First-principles data

When SnWS₄ (space group P2/m) is calculated with LDA, the electronic DOS in a window of about ±0.2 eV centered on the Fermi energy is 0.258 states/eV per atom.
When RhNi₂Cu₂ (space group I4/mmm) is calculated with PBE, the electronic DOS in a window of about ±0.2 eV centered on the Fermi energy is 1.400 states/eV per atom, the electron spin polarization in an energy window around EF is -52.71 % and the maximum local spin moment is 0.516 Bohr magnetons.
When titanium disilicide (TiSi₂) (space group Fm3̄m) is calculated with LDA, the electronic DOS in a window of about ±0.2 eV centered on the Fermi energy is 1.088 states/eV per atom, the mean Fermi velocity ⟨vF⟩ is 3.404 10⁵ m/s and the maximum local spin moment is 0.000 Bohr magnetons.
We ran r²SCAN on NbGe₂Sb (space group R3m) and found that its electronic DOS in a window of about ±0.2 eV centered on the Fermi energy is 0.570 states/eV per atom and its mean Fermi velocity ⟨vF⟩ is 3.350 10⁵ m/s.
When W4MoN5 (space group Cm) (at 12 GPa) is calculated with PBE, the electronic DOS in a window of about ±0.2 eV centered on the Fermi energy is 0.522 states/eV per atom.
When a 2D sheet of Sc₄COCl₄ is calculated with PBE, the electronic DOS in a window of about ±0.2 eV centered on the Fermi energy is 0.302 states/eV per atom.
When HfZrC₂ (space group R3̄m) is calculated with PBE, the electronic DOS in a window of about ±0.2 eV centered on the Fermi energy is 0.146 states/eV per atom.
We ran PBE on B2 CuZr (+2% (111) biaxial strain) and found that its electronic DOS in a window of about ±0.2 eV centered on the Fermi energy is 1.441 states/eV per atom, its mean Fermi velocity ⟨vF⟩ is 2.815 10⁵ m/s, its elastic strain energy is 7.666 meV/atom and its average of the two in-plane principal stresses (tension taken as positive) is 3.450 GPa.